Mn₃Ni in I4/mmm by TM -> density of states within about 0.2 eV of the Fermi level 0.775 states/eV per atom, spin polarisation near the Fermi level 0.59 %, largest spin moment on one atom 2.159 μB